Q: What does PET-OMat-S (machine-learned potential) give for HfTaNbTe6 (Cm) (remark: doubtful: it includes the strain energy of another functional's geometry)?
A: The energy relative to the composition-weighted average of HfTa2Te6 and HfNb2Te6 in their C2/m forms is -0.511 meV atom⁻¹.